| Formula | Space group | System | Functional | Net spin on the atom (in its Voronoi cell) [electrons] |
|---|---|---|---|---|
| monoclinic hafnium oxide | P21/c | nearest-neighbor Lu_Hf–W_Hf pair, charge -1, spin 1, about C1 symmetry, nucleus: W with 7 O at 1.99 to 2.19 Å, part of the defect and with the most spin | r2SCAN on HSE06 geometries | 1.462 |
| 4H-silicon carbide | - | nearest-neighbor Be_Si–S_C pair, 4H polytype, charge +1, spin 1/2, on the hexagonal site of Si and the quasi-cubic site of C, about C1 symmetry, nucleus: Si with 4 C at 1.87 to 1.90 Å, 1.87 Å from the atom with the most spin | DD-PBE0 on HSE06 geometries | 0.007 |